Task: estimate the r²SCAN+rVV10 result for BaInN in C2/m.
Answer: average volume per atom 27 Å^3/atom

Q: What does r²SCAN give for Sc6P2N in P21/c, no. 14?
A: The average Bader volume of Sc is 15.2 Å3, the average Bader volume of P is 28.7 Å3 and the average Bader volume of N is 14.7 Å3.

Task: estimate the r²SCAN+U result for KRa2Ni2F9 in R3m, no. 160.
Answer: conduction-band effective mass 10.00 mₑ

Q: What does r²SCAN+U+rVV10 give for TlHg2MnCl8 in P-1, no. 2?
A: The net spin moment is 0.0 Bohr magnetons per atom.